{"formula": "bare W(110)", "case": "O atom (bonded to C, and to W of the surface; one of 2 alike) of intact adsorbed tricarbonyl(1,3-cyclohexadiene)ruthenium, coverage 0.88 per nm²", "xc": "r2SCAN+rVV10", "remark": "partly dissociated, with a bond stretched by over 18%", "O–C bond length [Å]": 1.33, "O–W bond length to the surface [Å]": 2.03, "vertical distance above the highest heavy atom of the adsorbate-free surface [Å]": 2.1}
{"formula": "hydroxylated β-Ga2O3(010) at a terminal OH coverage of 5.8 nm⁻² and a bridging OH coverage of 5.8 nm⁻²", "case": "O atom (in C2H5O; bonded to C, and to Ga of the surface; accepting an H bond from O) of the adsorbed product of the step OH* + EtOH → OEt* + H2O, at a coverage of 0.73/nm²", "xc": "r2SCAN+rVV10", "remark": "the product may have lower forms", "O–C bond length [Å]": 1.42, "O–Ga bond length to the surface [Å]": 1.86, "H···A distance as acceptor A in O–H···A [Å]": 1.61, "vertical distance above the highest heavy atom of the adsorbate-free surface [Å]": -0.4}
{"formula": "amorphous Si3N4 with areal densities of 4.3 × 10¹⁴ NH2/cm² and 4.3 × 10¹⁴ NH/cm²", "case": "O atom (in C11H20O2; bonded to C, and to Si of the surface; accepting an H bond from O) of reacted 2,2,6,6-tetramethyl-3,5-heptanedione (enol) (inserted into a surface Si-N bond), at a coverage of 0.43/nm²", "xc": "r2SCAN+rVV10", "remark": "one small patch, and a learned potential made the glass; the surface is metastable, as it has a lower form; other products may be lower", "O–C bond length [Å]": 1.45, "O–Si bond length to the surface [Å]": 1.66, "H···A distance as acceptor A in O–H···A [Å]": 1.71, "vertical distance above the highest heavy atom of the adsorbate-free surface [Å]": -0.2}
{"formula": "bare, unpassivated (-111) surface of the monoclinic polymorph of ZrO2", "case": "O atom (bonded to C; 2.9 Å above the adsorbate-free surface's top heavy atom; one of 2 alike) of intact adsorbed W(CO)6, at a coverage of 0.75/nm²", "xc": "r2SCAN+rVV10", "O–C bond length [Å]": 1.15}